Computed values

r²SCAN run on non-crystalline InGaZnO₄, O atom (bonded to 2 In and 2 Zn; 2.65 Å from the defect) at interstitial H (charge +1; as a hydroxyl; nearest metals Ga at 2.4 Å, Zn at 2.5 Å, Zn at 2.7 Å, Zn at 2.8 Å and Ga at 2.9 Å) (remark: such values missed their lab check; a learned potential made the glass; includes a lasting rearrangement of the glass; the sign means little, as η is near 1) finished: ¹⁷O quadrupole coupling C_Q (eQV_zz/h) = -2.70 MHz, asymmetry parameter of the nuclear quadrupole interaction = 0.97
LAK on r²SCAN geometries run on amorphous oxide of Ga and Zn in the atomic ratio 1:2, O atom (bonded to 2 Ga and 1 Zn; 3.92 Å from the defect) at interstitial H (charge +1; as a hydroxyl; nearest metals Ga at 2.4 Å, Zn at 2.5 Å, Zn at 2.5 Å, Zn at 2.6 Å and Zn at 2.8 Å) (remark: such values missed their lab check; a learned potential made the glass; includes a lasting rearrangement of the glass) finished: ¹⁷O quadrupole coupling C_Q (eQV_zz/h) = 4.99 MHz